Simulation summary

the gas-phase reaction Mn(iPr-amd)2 + NH3 → Mn(NH2)(iPr-amd) + HiPr-amd, iPr-amd: N,N'-diisopropylacetamidinato by r²SCAN-D4//PBE0-D3(BJ) (remark: not checked against measurements) => ΔH_rxn at 298 K 89.8 kJ mol⁻¹
gas-phase reaction Al(CH3CH(CH2)CH3)2(CH2CHCH2) → Al(CH3CH(CH2)CH3)(CH2CHCH2)(CH3) + CH3CHCH2 by optB88-vdW//PBE0-D3(BJ) (remark: not checked against measurements) => Δ_rH(298 K) 71.1 kJ mol⁻¹
gas-phase reaction N2H4 → NHNH + H2 by CCSD(T)//PBE0-D3(BJ) (remark: not checked against measurements) => Δ_rH(298 K) 101.0 kJ mol⁻¹
gas-phase reaction Ga(NEt2)3 + H2O → Ga(NEt2)2(OH) + HNEt2 by CCSD(T)//PBE0-D3(BJ) (remark: not checked against measurements) => ΔH_rxn at 298 K -23.6 kJ mol⁻¹
gas-phase reaction MoO2Br2 + Si(OOH)(OSiH3)3 → MoO(OOSi(OSiH3)3)(OH)Br2, second reactant: a molecular model of a hydroperoxide; surface modeled: silica by PW6B95-D3(BJ)//ωB97X-D3(BJ) (remark: not checked against measurements; the new group bends back onto the metal, which a surface may not allow) => Δ_rH(298 K) -32.3 kJ mol⁻¹
gas-phase reaction TeH(SiH3) → Te + SiH4 by PBE0-D3(BJ) (remark: not checked against measurements; spin-orbit coupling is treated only roughly) => ΔH_rxn at 298 K 166.3 kJ mol⁻¹, ΔS of reaction at T = 298 K and p = 1 bar 90 J/(mol K)
gas-phase reaction CH3CH(CH3)NCHCHNH → CH3CHCH3 + NHCHCHN by CCSD(T)//PBE0-D3(BJ) (remark: not checked against measurements) => Δ_rH(298 K) 324.2 kJ mol⁻¹
gas-phase addition Ta((CH3)3CN)(N(CH3)2)3 + BH3 → TaH(BH2NC(CH3)3)(N(CH3)2)3 by ωB97M-V//ωB97X-D3(BJ) (remark: not checked against measurements) => Δ_rH(298 K) -134.7 kJ mol⁻¹, free enthalpy of reaction Δ_rG at 100 °C and 1 bar -69.8 kJ mol⁻¹, free enthalpy of reaction Δ_rG at 200 °C and 1 bar -52.9 kJ mol⁻¹, free enthalpy of reaction Δ_rG at 300 °C and 1 bar -36.2 kJ mol⁻¹, free enthalpy of reaction Δ_rG at 400 °C and 1 bar -19.7 kJ mol⁻¹
gas-phase reaction GeH3(NCO) → GeH2 + HNCO by PBE0-D3(BJ) (remark: not checked against measurements) => ΔH_rxn at 298 K 189.1 kJ mol⁻¹, ΔS of reaction at T = 298 K and p = 1 bar 141 J/(mol K)
the gas-phase reaction CH3NCO → CH3 + NCO by RPBE//PBE0-D3(BJ) (remark: not checked against measurements) => Δ_rH(298 K) 349.1 kJ mol⁻¹
exchange reaction SiCl(CH3)3(g) + Si2H6(g) → SiH(CH3)3(g) + SiH3SiH2Cl(g) by CCSD(T)//ωB97X-D3(BJ) (remark: not checked against measurements) => Δ_rH(298 K) 29.1 kJ mol⁻¹
gas-phase conversion of SiH2Cl2 to SiH3SiHCl2 via silylation by SiH4 with release of H2 by r²SCAN-D4//ωB97X-D3(BJ) (remark: not checked against measurements) => Δ_rH(298 K) 7.6 kJ mol⁻¹
the gas-phase reaction Ti(MeCp)Et3 → Ti(MeCp)HEt2 + C2H4 by r²SCAN-D4//PBE0-D3(BJ) (remark: not checked against measurements) => ΔH_rxn at 298 K 122.2 kJ mol⁻¹
gas-phase reaction cyclo[C(CH2CH3)(SiH3)CHCHCHCH] → EtCp + SiH3 by PBE0-D3(BJ) (remark: not checked against measurements) => Δ_rH(298 K) 265.2 kJ mol⁻¹, molar reaction entropy at 298 K, 1 bar 178 J/(mol K)
gas-phase reaction W(CH3)6 → W(CH3)5 + CH3 by r²SCAN+rVV10//PBE0-D3(BJ) => Δ_rH(298 K) 141.8 kJ mol⁻¹
gas-phase reaction CF2O → CFO + F by RPBE//PBE0-D3(BJ) => Δ_rH(298 K) 483.0 kJ mol⁻¹